{"formula": "3C-SiC", "sg": "F-43m", "xc": "PBE", "remark": "doubtful: it includes the strain energy of another functional's geometry", "total-energy difference E − E_R3m [meV per atom]": 0.58}